Simulation summary

PET-OMat-S (machine-learned potential) gives La4Rh4AgAu (C2/m) a heat of formation of -0.7 eV/atom.
LDA predicts that AgAlSiS4 (I-4) has a heat of formation of -0.8 eV/atom.